DFT results

| Crystal | Symmetry | System | Functional | Calculated width of the largest electronic gap close to EF [eV] | Calculated highest occupied to lowest unoccupied eigenvalue gap [eV] | Total spin moment ms of the cell [μB] | Largest atomic spin magnetic moment [μB] | expt. |
|---|---|---|---|---|---|---|---|---|
| delafossite CuO2Y | No. 166 | Sn dopant on an Y site, substitution level 1/7 | hybrid DFT (HSE06) | 1.550 | 0.933 | 1 | 0.362 | undoped CuO2Y (phase not stated): optical gap 3.5 eV |